Calculated properties

crystal & case & theory & remark & isotropic ⁶⁷Zn hyperfine coupling [MHz] & principal ⁶⁷Zn hyperfine value (smallest in size) [MHz] & principal ⁶⁷Zn hyperfine value (middle in size) [MHz] & principal ⁶⁷Zn hyperfine value (largest in size) [MHz] \\
\hline
a-InGaZnO (In:Ga:Zn = 1:1:2) & Zn atom (neighbours O at 1.90, 1.92 and 2.05 Å; nearest metal Zn at 2.88 Å; 2.09 Å from the defect) at an O vacancy with one H 4.0 Å away (charge 0; as H on metal; the missing O was bonded to 2 In and 2 Zn; the metals nearest to the vacant site are Ga at 1.8 Å, In at 2.0 Å, Zn at 2.1 Å, Zn at 2.8 Å and Zn at 3.3 Å) & r²SCAN & not checked against measurements; a learned potential made the glass; the isotropic part lacks core polarization; this form is never the stable one in HSE06 & 28.3 & 20.5 & 25.3 & 39.1 \\
gallium zinc oxide (amorphous, 1 Ga per 1 Zn) & Zn atom (neighbours O at 1.94, 1.98, 2.13 and 2.14 Å; nearest metal Zn at 2.65 Å; 5.09 Å from the defect) at an O vacancy holding one H (charge 0; as H on metal; the missing O was bonded to 2 Ga and 1 Zn; nearest metals Ga at 1.9 Å, Ga at 2.0 Å, Zn at 3.4 Å, Ga at 3.7 Å and Ga at 3.7 Å) & HSE06 on r²SCAN geometries & not checked against measurements; a learned potential made the glass; the isotropic part lacks core polarization; this form is never the stable one in HSE06 & 120 & 111 & 114 & 134 \\
a-InGaZnO (In:Ga:Zn = 4:2:3) & Zn atom (neighbours O at 1.89, 1.95, 2.03 and 2.06 Å; nearest metal Zn at 2.67 Å; 4.77 Å from the defect) at an O vacancy holding one H (charge 0; as H on metal; the missing O was bonded to 2 In and 1 Zn; nearest metals Zn at 1.8 Å, In at 1.8 Å, In at 3.3 Å, Ga at 3.5 Å and In at 3.5 Å) & LAK on r²SCAN geometries & not checked against measurements; a learned potential made the glass; it may ionize in a larger cell; the isotropic part lacks core polarization; this form is never the stable one in HSE06 & -5.2 & -2.1 & -4.8 & -8.8 \\